Task: estimate the DFT-HSE06 result for Lu substituting for Sc in Sc2Zn3In3 (space group Pmmm) (1 in 8).
Answer: energy of substitution 0.08 eV

Task: estimate the DFT-r2SCAN result for a neutral Sc vacancy (V_Sc) (next to 1 Co, 4 Pd, 6 Sc and 3 Zn) in Sc4CoPd2Zn (space group R-3m) (32-atom supercell, elemental reference states).
Answer: E_form 2.18 eV